Relaxed structures from a DFT study of SiMe3(NMe2) adsorbed on fluorinated MgO(111), with 13.1 bridging F per nm²

They can include metastable forms and reference structures, such as a clean host or a free molecule. Learned potentials proposed many of the starting structures, and made any amorphous part.

A slab (C5F24H15Mg36NO24Si), relaxed in r2SCAN+rVV10 with the first 24 atoms held:
106
Lattice="10.2758 0 0 -5.1379 8.8991 0 0 0 28" pbc="T T F"
F 3.424 0.003 5
F 8.561 0.003 5
F 0.855 1.486 5
F 5.992 1.486 5
F -1.715 2.969 5
F 3.424 2.969 5
F 0.855 4.452 5
F 5.992 4.452 5
F -1.714 5.936 5
F 3.424 5.936 5
F -4.283 7.419 5
F 0.855 7.419 5
Mg -0.002 0.003 5.961
Mg 5.136 0.003 5.961
Mg 2.567 1.486 5.961
Mg 7.705 1.486 5.961
Mg -0.002 2.969 5.961
Mg 5.136 2.969 5.961
Mg -2.571 4.452 5.961
Mg 2.567 4.452 5.961
Mg -0.002 5.936 5.961
Mg 5.136 5.936 5.961
Mg -2.571 7.419 5.961
Mg 2.567 7.419 5.961
O 1.71 0.003 7.176
O 6.849 0.003 7.177
O -0.858 1.486 7.177
O 4.28 1.486 7.177
O 1.711 2.969 7.176
O 6.849 2.969 7.177
O -0.858 4.452 7.177
O 4.28 4.453 7.177
O -3.427 5.936 7.177
O 1.711 5.936 7.176
O -0.859 7.418 7.176
O 4.28 7.419 7.177
Mg 3.423 0.003 8.386
Mg 8.562 0.003 8.388
Mg 0.854 1.486 8.388
Mg 5.993 1.487 8.391
Mg 3.424 2.97 8.388
Mg 8.559 2.969 8.391
Mg 0.855 4.452 8.386
Mg 5.993 4.45 8.391
Mg -1.715 5.936 8.386
Mg 3.424 5.935 8.388
Mg -4.284 7.419 8.387
Mg 0.855 7.419 8.386
O -0.002 0.003 9.6
O 5.135 0 9.595
O 2.566 1.486 9.599
O 7.706 1.485 9.602
O 0 2.97 9.597
O 5.135 2.97 9.602
O 2.567 4.453 9.6
O 7.704 4.453 9.601
O -0.001 5.936 9.598
O 5.135 5.936 9.6
O -2.571 7.42 9.599
O 2.567 7.418 9.6
Mg 1.71 0.003 10.816
Mg 6.851 0.001 10.812
Mg 4.276 1.486 10.807
Mg 9.417 1.485 10.815
Mg 1.709 2.97 10.816
Mg 6.849 2.967 10.84
Mg -0.856 4.455 10.807
Mg 4.279 4.452 10.816
Mg -3.427 5.937 10.811
Mg 1.711 5.935 10.815
Mg -0.857 7.422 10.812
Mg 4.28 7.418 10.816
F 3.424 0.004 11.777
F 8.563 0.002 11.778
F 0.854 1.486 11.777
F 5.981 1.474 11.761
F -1.703 2.975 11.767
F 3.421 2.969 11.777
F 0.853 4.454 11.777
F 5.989 4.46 11.78
F -1.711 5.938 11.769
F 3.423 5.935 11.779
F -4.283 7.418 11.778
F 0.855 7.419 11.777
H -0.424 2.845 13.88
H -2.749 5.156 13.899
H 6.488 0.299 14.02
H 4.881 2.042 14.018
H 5.296 3.659 14.589
H 8.113 0.567 14.655
N 6.86 2.256 14.681
C 7.061 0.822 14.794
C 5.449 2.595 14.773
C -0.541 2.838 14.965
C -2.656 5.065 14.982
H -0.246 1.853 15.331
H -1.849 5.729 15.303
H 0.167 3.56 15.381
H 6.697 5.434 15.434
Si 8 3.305 15.48
H 6.734 0.418 15.767
H 5.009 2.347 15.754
C 7.881 3.162 17.347
H 8.1 2.146 17.684
H 6.881 3.42 17.705
H -1.687 3.83 17.844

A slab (C5F24H15Mg36NO24Si), relaxed in r2SCAN+rVV10 with the first 24 atoms held:
106
Lattice="10.2758 0 0 -5.1379 8.8991 0 0 0 28" pbc="T T F"
F 3.424 0.003 5
F 8.561 0.003 5
F 0.855 1.486 5
F 5.992 1.486 5
F -1.715 2.969 5
F 3.424 2.969 5
F 0.855 4.452 5
F 5.992 4.452 5
F -1.714 5.936 5
F 3.424 5.936 5
F -4.283 7.419 5
F 0.855 7.419 5
Mg -0.002 0.003 5.961
Mg 5.136 0.003 5.961
Mg 2.567 1.486 5.961
Mg 7.705 1.486 5.961
Mg -0.002 2.969 5.961
Mg 5.136 2.969 5.961
Mg -2.571 4.452 5.961
Mg 2.567 4.452 5.961
Mg -0.002 5.936 5.961
Mg 5.136 5.936 5.961
Mg -2.571 7.419 5.961
Mg 2.567 7.419 5.961
O 1.711 0.003 7.178
O -0.852 1.484 7.174
O 4.275 1.481 7.174
O 1.708 2.969 7.178
O 6.849 2.969 7.185
O -0.852 4.454 7.174
O 4.275 4.457 7.174
O -3.429 5.942 7.174
O 1.711 5.936 7.178
O -0.856 7.422 7.179
O 4.281 7.416 7.179
O 1.709 8.896 7.174
Mg 3.427 0.01 8.375
Mg 0.846 1.485 8.375
Mg 6.018 1.528 8.44
Mg 3.416 2.969 8.366
Mg 8.512 2.969 8.44
Mg 6.018 4.411 8.439
Mg 0.846 4.454 8.375
Mg -1.711 5.943 8.367
Mg 3.426 5.929 8.375
Mg -4.279 7.412 8.376
Mg 0.86 7.426 8.377
Mg 3.427 8.895 8.367
O 5.14 0.009 9.61
O 7.748 1.409 9.574
O 2.547 1.486 9.607
O -0.009 2.97 9.608
O 5.05 2.969 9.575
O -2.528 4.53 9.574
O 2.546 4.453 9.607
O 5.14 5.93 9.609
O 0.009 5.953 9.606
O -2.561 7.438 9.607
O 2.577 7.4 9.608
O -5.129 8.885 9.607
Mg 4.287 1.505 10.745
Mg 9.397 1.479 10.746
Mg 4.285 4.433 10.742
Mg -0.879 4.459 10.745
Mg -3.411 5.922 10.749
Mg 1.71 0.004 10.802
Mg 6.865 0.018 10.752
Mg 1.703 2.97 10.805
Mg 1.71 5.936 10.803
Mg -0.855 7.425 10.808
Mg 4.283 7.414 10.808
F 3.43 0.025 11.784
F 8.553 0.022 11.811
F 0.833 1.485 11.787
F 3.446 2.972 11.809
F 0.832 4.455 11.786
F -1.724 5.918 11.809
F 3.432 5.914 11.787
F -4.27 7.403 11.787
F 0.868 7.434 11.787
F 5.933 1.379 11.916
F -1.601 2.968 11.894
F 5.93 4.56 11.91
Mg 6.84 2.971 12.281
H 3.984 1.786 13.797
H 4.496 4.894 13.929
H 8.715 1.765 14.099
H -1.483 4.137 14.096
H -2.938 5.111 14.336
N 7.021 3.01 14.397
H 7.228 0.897 14.496
C 7.811 1.792 14.712
C -2.417 4.21 14.657
H 4.916 0.679 14.808
C 4.402 1.642 14.794
C 4.643 4.696 14.992
Si 5.468 3.065 15.325
H 5.191 5.538 15.42
H 3.557 1.569 15.486
H 3.652 4.682 15.455
H -2.166 4.301 15.72
H 8.116 1.775 15.764
C 5.87 2.91 17.146
H 6.268 1.927 17.403
H 6.579 3.666 17.491
H 4.95 3.046 17.721
